Ca2GeP2 (Cmc21), (100) surface, 5.7 Å film by WC (remark: doubtful: it includes the strain energy of another functional's geometry) => surface energy 0.85 J/m²